* BN in F4̄3m, #216, primary knock-on nitrogen atom, 4 B nearest neighbours, 184-atom supercell at 0 K, initial velocity ~3° from [110] and 33° from the vector to one of those neighbours, aimed to pass 0.1 Å from the N atom 2.5 Å ahead: r²SCAN molecular dynamics (remark: not checked against measurements; from the kinematics of one head-on collision with a free atom) minimum hydrogen ion kinetic energy to reach the recoil threshold for any stable defect 113 eV, minimum helium ion kinetic energy to reach the recoil threshold for any stable defect 41.1 eV, minimum boron ion kinetic energy to reach the recoil threshold for any stable defect 28.9 eV, minimum fluorine ion kinetic energy to reach the recoil threshold for any stable defect 29.1 eV, minimum argon ion kinetic energy to reach the recoil threshold for any stable defect 36.9 eV, minimum arsenic ion kinetic energy to reach the recoil threshold for any stable defect 53.5 eV
* AlAs in F-43m, recoiling As atom, bonded to 4 Al, 144-atom cell at 0 K, kicked about 3° off [100], 52° from pointing at a bonded neighbour, on a line that passes 1.9 Å from the Al atom 4.3 Å ahead: r²SCAN molecular dynamics (remark: not checked against measurements; from the kinematics of one head-on collision with a free atom) minimum hydrogen ion kinetic energy to reach the recoil threshold for any stable defect 239 eV, minimum helium ion kinetic energy to reach the recoil threshold for any stable defect 64.9 eV, minimum boron ion kinetic energy to reach the recoil threshold for any stable defect 28.4 eV, minimum fluorine ion kinetic energy to reach the recoil threshold for any stable defect 19.4 eV, minimum argon ion kinetic energy to reach the recoil threshold for any stable defect 13.8 eV, minimum arsenic ion kinetic energy to reach the recoil threshold for any stable defect 12.5 eV
* HfO2, recoiling Hf atom, monoclinic baddeleyite structure, axes a < b < c, β = 99°, bonded to 7 O, 192-atom cell at 0 K, kicked about 3° off the line of one of its bonds, away from that neighbour, 16° from pointing at a bonded neighbour, 68° from the c axis, on a line that passes 0.6 Å from the O atom 2.1 Å ahead: r²SCAN molecular dynamics (remark: this method missed its lab check in oxides; from the kinematics of one head-on collision with a free atom) minimum hydrogen ion kinetic energy to reach the recoil threshold for any stable defect 2640 eV, minimum helium ion kinetic energy to reach the recoil threshold for any stable defect 688 eV, minimum boron ion kinetic energy to reach the recoil threshold for any stable defect 274 eV, minimum fluorine ion kinetic energy to reach the recoil threshold for any stable defect 170 eV, minimum argon ion kinetic energy to reach the recoil threshold for any stable defect 98.7 eV, minimum arsenic ion kinetic energy to reach the recoil threshold for any stable defect 70.8 eV
* AlSb in F4̄3m, #216, primary knock-on antimony atom, PKA coordinated by 4 Al, 144-atom supercell, 0 K, recoil direction [-0.2 -1 -0.57], 29° from the direction to a bonded neighbor, impact parameter 1.3 Å with the Al atom 2.3 Å ahead: r²SCAN molecular dynamics (remark: not checked against measurements; from the kinematics of one head-on collision with a free atom) minimum hydrogen ion kinetic energy to reach the recoil threshold for any stable defect 503 eV, minimum helium ion kinetic energy to reach the recoil threshold for any stable defect 133 eV, minimum boron ion kinetic energy to reach the recoil threshold for any stable defect 54.7 eV, minimum fluorine ion kinetic energy to reach the recoil threshold for any stable defect 35.1 eV, minimum argon ion kinetic energy to reach the recoil threshold for any stable defect 22.0 eV, minimum arsenic ion kinetic energy to reach the recoil threshold for any stable defect 17.4 eV